DFT results

At the r2SCAN's bands fitted to HSE06's (with spin-orbit coupling) level, Bi₂Sb₂Te₃Se₃ in R3m shows a HSE06+SOC band gap of the bands used of 0.18 eV.
According to r2SCAN+rVV10, Sr2Au3Bi in Fmmm has a heat of formation of -0.76 eV per atom.
According to r2SCAN, from the Fermi surface, the titanium aluminum carbide Ti₆Al₂C in Fm-3m has a mean free-carrier plasma frequency ω_pl of 1.97 eV.
According to r²SCAN, the Co-Ni compound Co₃Ni₇ in C2/m has a width of the photon-energy interval showing hyperbolic behaviour of 0.00 eV, a C* (CIE L*C*h) of 1, a lightness L* of 85, an a* of 1, a b* component in CIE L*a*b* color space of -1 and a lowest plasma energy ħω_p over all polarisations of 6.51 eV.
At the r²SCAN level, the (101) surface of RuAs in Pnma shows a surface energy γ of 1.26 J m⁻².
According to r2SCANh, RaSrZr2O6 in P4/mmm has a mean atomic volume of 14.7 Å³ per atom.
At the r²SCAN level, the (10-10) surface of Sm-Cd-Ga compound SmCdGa in P-62m shows a surface energy γ of 1.33 J m⁻².
According to r²SCAN, a pyrochlore calcium pyroniobate(111) slab has a surface energy γ of 1.36 J m⁻².
According to r²SCAN, the Ag-Cd compound Ag₂Cd in C2/c has a crystallographic density D_x of 9.99 g/cc, an energy relative to competing phases of 1 meV atom⁻¹, an E_coh per atom of 2.32 eV per atom and a DOS at the Fermi level of 0.27 per eV per atom.
According to r2SCANh, Ge₂SiS₆ in Ibam has an optical dielectric constant of 5.04, a min. optical phonon freq. (Γ point) of -29 cm⁻¹ and a max. Gamma-point phonon frequency (incl. LO/TO splitting) of 623 cm⁻¹.
At the HSE level, PtTeIBr in P2₁/m shows a calculated minimum direct energy gap of 0.95 eV.
According to r²SCAN, antiperovskite tetramanganese nitride has a ratio of the second-largest to the largest principal plasma energy of 1, a solar absorptance of a flat surface of 53 %, a visible light transmittance of a film 200 nm thick of 0.00 %, a Q_LSP (−ε′/ε″) at 555 nm of 0.00, a reflectivity R(λ = 555 nm) of 48 % and a reflectance difference between polarizations at 555 nm of 0 points.
According to r2SCAN, for the best-conducting or the mean polarisation, orthorhombic dicobalt silicide (remark: above a zero of ε1 at 1.27 eV that is too damped to count) has a first plasmon energy E_p (best-conducting or mean polarisation) of 22.46 eV.
According to r²SCAN, Dy3Ga4 in Immm (remark: 4f moments left out; the magnetic order is undecided) has a largest atomic magnetic moment of 0.11 Bohr magnetons, a saturation magnetisation μ_0M_s of 0.05 T and an absolute value of the spin polarization at E_F of 28 %.
At the r²SCAN level, LaOS in Cmce shows a lattice thermal conductivity along the most conductive direction at 300 K (BTE, r2SCAN) of 7.05 W/(m·K).
At the r²SCAN level, Zr₆O₂N in Pnnm shows a shear modulus of 105 GPa and an elastic modulus of 260 GPa.